## monoclinic zirconium oxide (P21/c, #14), Pt substituting for Zr (Pt_Zr), defect charge of -2
DFT (r2SCAN) results
remark: such values missed their lab check
initial-state O 1s BE shift vs. pristine bulk (one atom, 3.2 Å from defect center): -0.28 eV
initial-state O 1s BE shift vs. pristine bulk (one atom, 3.6 Å from defect center): -0.25 eV

## rhodium silicide (P213, #198), freestanding NW (wire axis ∥ [111], D = 0.45 nm), 10 atoms per unit cell, composition Rh5Si5, T = 300 K, transport along the wire axis
PBEsol + non-self-consistent spin-orbit coupling on rescaled r2SCAN geometries results
remark: not checked against measurements; partly reconstructed from the ideal cut
G_ball (ΔE_F = -0.2 eV): 0.213 G₀
G_ball (ΔE_F = -0.1 eV): 1.23 G₀
G_ball (ΔE_F = +0.1 eV): 1.96 G₀
G_ball (ΔE_F = +0.2 eV): 2.05 G₀

## β-gallia, Si-O pair (Si_Ga–O_i), charge 0, spin 1/2, on the Ga site with 4 O at a mean 1.84 Å, about C1 symmetry, nucleus: Si with 5 O at 1.69 to 1.76 Å, part of the defect, 1.7 Å from the atom with the most spin
r2SCAN on HSE06 geometries results
remark: this charge is never the stable one; the isotropic part lacks core polarization
isotropic hyperfine constant a(²⁹Si): 33.0 MHz
²⁹Si anisotropic hyperfine parameter b (with A∥ = a + 2b): -1.25 MHz

## dimer-reconstructed Si(100)-(2×1) surface with each dimer atom capped by one F, etch step (*Si)SiF3 → *SiF + SiF2(g) (SiF2 leaving; once the site has reacted with 2 F2), A = 1.18 nm² per surface cell
rev-vdW-DF2//r2SCAN+rVV10 results
remark: r2SCAN+rVV10 missed its lab check on desorption
energy of reaction with the products at infinite separation: 1.99 eV
energy of the desorbed gaseous product relative to its adsorbed state: 0.22 eV

## bare TiN(100), MoCl5 adsorbed on a full inhibitor layer of hexafluoroacetylacetone (enol) (bound by Hhfac → C5HO2F6* + ½ H2; 2.8 per nm²), less one molecule per cell,, 1.78 nm² cell, gas at 10 Pa
transition-state theory on r2SCAN+rVV10 results
remark: not checked against measurements; its electronic state is in doubt; with estimated vibrations
log10 of the equilibrium fractional coverage by the intact molecule at 400 °C, ignoring reactions: 0.0

## InGaZnO4 (amorphous, quench rate = 270 K/ps), In atom (neighbours O at 2.01, 2.06, 2.14, 2.26, 2.36 and 2.51 Å; nearest metal Ga at 3.01 Å; 5.23 Å from the defect) at an O vacancy (charge +1; the missing O was bonded to 2 Ga and 1 Zn; nearest metals Ga at 1.8 Å, Ga at 2.0 Å, Zn at 2.5 Å, Zn at 3.1 Å and In at 3.3 Å)
HSE06 on r2SCAN geometries results
remark: not checked against measurements; a learned potential made the glass; this method's Ga and In couplings were 30 to 70% too small in two measured radicals; the isotropic part lacks core polarization; this form is never the stable one in HSE06
Fermi contact term for ¹¹⁵In: 35.9 MHz
principal hyperfine parameter A_ii of ¹¹⁵In (smallest in magnitude): 34.9 MHz
intermediate-magnitude principal value of the ¹¹⁵In hyperfine tensor: 35.1 MHz
principal hyperfine parameter A_ii of ¹¹⁵In (largest in magnitude): 37.7 MHz

## hydroxylated (-111) surface of monoclinic HfO2 with 2.3 terminal and 2.3 bridging OH groups per nm², O atom (in C12H27HfO3; bonded to C and Hf) of the adsorbed product of the step O-H* + Hf(OtBu)4 → O-Hf(OtBu)3* + tBuOH, surface coverage 0.76 nm⁻²
HSE06 ΔSCF on r2SCAN+rVV10 geometries results
remark: not checked against measurements; the product may have lower forms
core-level O 1s binding-energy shift (relative to O bonded to C and Hf in gaseous Hf(OtBu)4): -0.08 eV

## Li2RhGa (F-43m, #216)
LAK results
remark: not checked against measurements
areal ballistic conductance for transport normal to the (001) plane: 0.820 ×10¹⁵ S/m²
areal ballistic conductance for transport normal to the (110) plane: 0.776 ×10¹⁵ S/m²
areal ballistic conductance for transport normal to the (111) plane: 0.778 ×10¹⁵ S/m²
average Sharvin conductance per unit area over all plane orientations: 0.795 ×10¹⁵ S/m²

## Pd + Lu system (two neutral atoms in free space), unrestricted formalism, lowest electronic state obtained
scalar-relativistic LDA results
remark: unlike r2SCAN's
N_α − N_β at R = 0.9 Å: 1

## HfNiGe (Pnma, #62), after r2SCAN structural relaxation, unit cell with b < a < c
DFT-PBEsol results
ρλ along the a axis at constant λ: 146 ×10⁻¹⁶ Ω m²
b-axis ρ₀λ figure of merit in the constant-mean-free-path approximation: 78.5 ×10⁻¹⁶ Ω m²
resistivity–mean free path product for transport along c, constant-λ approximation: 101 ×10⁻¹⁶ Ω m²
ratio λ/⟨σ⟩ of mean free path to direction-averaged conductivity (constant λ): 102 ×10⁻¹⁶ Ω m²

## HCOO* → CO2* + H* on Ni(111)
rev-vdW-DF2 results
remark: not checked against measurements
ΔE of reaction with adsorbates at infinite separation: 0.16 eV

## bare Ru(0001), F atom (in F3S; bonded to S; F-S 1.63 Å; one of 2 alike) of reacted SF4 (split into F3S (on Ru) and F (on Ru)), coverage 0.99 per nm²
r2SCAN ΔSCF on r2SCAN+rVV10 geometries results
remark: not checked against measurements; other products may be lower
F 1s BE shift (adsorbate-free surface's work function added, ref. average of the inequivalent S-bonded F atoms in SF4 gas): -4.16 eV
initial-state part of the F 1s shift (relative to F bonded to S in gaseous SF4, the mean over its unlike such atoms, after adding the adsorbate-free surface's work function): -0.64 eV
final-state (screening) part of the F 1s shift (relative to F bonded to S in gaseous SF4, the mean over its unlike such atoms, after adding the adsorbate-free surface's work function): -3.52 eV

## gaseous HfF4(PMe3), name: tetrafluoro(trimethylphosphine)hafnium
r2SCAN-D4//ωB97X-D3(BJ) results
remark: not checked against measurements; the ion is at best metastable; a dipole-bound anion wouldn't show in this basis
adiabatic electron affinity E_ea: -0.06 eV

## (101) face of alpha-cristobalite SiO2 carrying 4.9 hydroxyls per square nanometre as single silanols, Hf atom (in C6H17HfN2Se; bonded to 2 N and Se, and to 2 O of the surface) of the adsorbed product of the step O-Hf(NEtMe)3* + H2Se → O-Hf(NEtMe)2(SeH)* + HNEtMe (earlier: Hf(NEtMe)4 binds at O-H and loses NEtMe as HNEtMe), surface coverage 0.61 nm⁻²
PBEsol ΔSCF on r2SCAN+rVV10 geometries results
remark: its lab check passed, but had no case like this; its calibration, in a metal, may not carry over; the product may have lower forms; less sure for a transition metal in a compound
Hf 4f7/2 core-level binding energy (CLBE, from the surface's pre-adsorption vacuum level, aligned to one measured peak): 20.72 eV

## single Al adatom at an A-type step on Al(111) with Ge in every other edge site
transition-state theory on PBEsol with r2SCAN+rVV10's prefactor results
remark: the same calculation in r2SCAN+rVV10 missed its lab check on barriers; the adatom is metastable, as it's lower once it enters or rearranges the surface; the added element's arrangement is assumed
hop frequency per pathway along the bottom of the step at 25 °C: 2e+06 s⁻¹
hop frequency per pathway along the bottom of the step at 100 °C: 4e+07 s⁻¹
hop frequency per pathway along the bottom of the step at 250 °C: 1.2e+09 s⁻¹
hop frequency per pathway along the bottom of the step at 400 °C: 8.1e+09 s⁻¹

## non-crystalline In-Zn oxide of metal composition In:Zn = 1:1, O atom (bonded to 3 In and 1 Zn; 2.99 Å from the defect) at an O vacancy (charge +2; the missing O was bonded to 2 In and 2 Zn; nearest metals Zn at 2.3 Å, In at 2.5 Å, In at 2.7 Å, Zn at 3.1 Å and Zn at 3.2 Å)
DFT (r2SCAN) results
remark: not checked against measurements; a learned potential made the glass; without the cell's charged background, about 0.2 eV higher per unit of positive charge; with the core hole its sign may differ
initial-state oxygen 1s core-electron binding energy minus its mean value in the film without defects: 0.15 eV
defect-induced initial-state shift in the O 1s binding energy of the same atom: 0.33 eV

## symmetrical tilt grain boundary (10-11)[1-210] in hcp titanium
DFT (r2SCAN) results
remark: not checked against measurements; r2SCAN puts another bulk phase lower
work of separation: 3.79 J/m²

## O adatom on free-standing monolayer SnS (puckered)
hybrid DFT (HSE06) results
remark: one charge is never the lowest in HSE06 (negative U); an unsure charge correction; such values missed their lab check
(2+/+) CTL above the VBM: 0.20 eV
(2+/+) CTL below the CBM: 2.04 eV
Fermi-level position of the +2/+1 charge-state transition, with the vacuum level as zero: -5.02 eV
(-/2-) CTL above the VBM: 1.30 eV
(-/2-) CTL below the CBM: 0.93 eV
Fermi-level position of the -1/-2 charge-state transition, with the vacuum level as zero: -3.91 eV

## a Si vacancy near the interface of SiO2 on the polar faces of 4H-SiC, 0.7 Å into the 4H-SiC from interface 1, the Si face, (0001), of 4H-SiC against SiO2, at a site bonded to 3 C + 1 O
hybrid DFT (HSE06) results
remark: one site in one model; the defect moves or rebonds away from this site; includes a wider rearrangement of the stack; not converged with the cell's size; this method missed its lab check; includes rebonding
mass-weighted atomic displacement on charge capture or emission, ΔQ (0/-2): 22.8 amu^½ Å

## NH2(ads) on θ-phase CuAl2(001), Al termination, lateral cell area: 1.46 nm²
RPBE//rev-vdW-DF2 results
remark: not checked against measurements; the surface itself rearranges; may be far too high, as forms that rebuild the surface were set aside
mean formation energy per adsorbate at 13.0 per nm², against NH3(g) and H2(g): -0.22 eV

## Si nitride Si-N bond cleavage by H2F3⁻ (Si(NH2)2F-NHSiH3 cluster, aqueous phase), 3 extra explicit H2O, [etchant] = 1 M, associative pathway
ωB97M-V/SMD//B3LYP-D4 results
remark: this method missed its lab check
electronic energy of the reactant complex relative to the isolated reactants: -56.9 kJ/mol
electronic energy of the first transition state (Si-F bond formation) relative to the separated reactants: -40.7 kJ/mol
electronic energy of the first intermediate (adduct) relative to the separated reactants: -128.2 kJ/mol
ΔE_elec of the H-transfer transition state TS2 vs. separated reactants: -104.6 kJ/mol
electronic energy of the second intermediate (adduct) relative to the isolated reactants: -137.1 kJ/mol
E_el(TS3, Si–O forming) − E_el(separated reactants): -116.0 kJ/mol

## hydroxylated α-Al2O3(0001) surface with 15.3 bridging OH groups per nm², Mo atom (in Cl3HMoO; bonded to O and 3 Cl, and to O of the surface) of the adsorbed product of the step O-MoCl4* + H2O → O-MoCl3(OH)* + HCl (earlier: MoCl5 binds at O-H and loses Cl as HCl), surface coverage 0.73 nm⁻²
PBEsol ΔSCF on r2SCAN+rVV10 geometries results
remark: its lab check passed, but had no case like this; its calibration, in a metal, may not carry over; the product may have lower forms; less sure, as electrons probably drifted into a level that the hole pulls down; about the mean of a spin-split line; functionals disagree widely; less sure for a transition metal in a compound
Mo 3d5/2 core-level binding energy (CLBE, from the surface's pre-adsorption vacuum level, aligned to one measured peak): 235.49 eV

## reaction of the OH⁻ anion with Si(OSiH3)2(OH)–OSiH3 (model compound for SiO2) that cleaves the Si–O linkage in water, 3 extra explicit H2O, [etchant] = 1 M, associative pathway
ωB97M-V/C-PCM//B3LYP-D4 results
remark: this method missed its lab check
G_rel of the reactant complex (RC) at 25 °C, with the infinitely separated reactants set to zero: -23.1 kJ/mol
ΔG_TS1 vs. isolated reactants (Si–O bond making plus 2 H transfers, T = 25 °C): 40.8 kJ/mol
relative Gibbs energy of the intermediate adduct (25 °C, separated reactants taken as zero): -7.4 kJ/mol
free energy of the second transition state (Si–O bond breaking) relative to the isolated reactants at 25 °C: 22.4 kJ/mol
product-complex free energy at 25 °C, referenced to the free reactants: -17.0 kJ/mol

## CH3OH/W(110)
rev-vdW-DF2 results
zero-point energy change on adsorption (ΔZPE): 0.05 eV
Bader charge on the adsorbate (net): -0.01 e
ΔΦ upon adsorption (1 adsorbate per 1.14 nm²): -0.75 eV
highest harmonic wavenumber of the adsorbate: 3494 cm⁻¹